{"compound": "tetragonal ordered AlSb₀.₅As₀.₅", "space_group": "P-4m2, No. 115", "system": "Nb-for-Al substitution (NbAl), atomically ordered alloy", "method": "r²SCAN+rVV10", "Bader charge of the Nb atom (defect charge +1) [e]": 1.22, "Bader charge of the Nb atom (defect charge 0) [e]": 1.10}